First-principles data

CdZnTeSe (Cc) by r2SCAN and r2SCAN+rVV10 -> highest polar longitudinal frequency 229 cm-1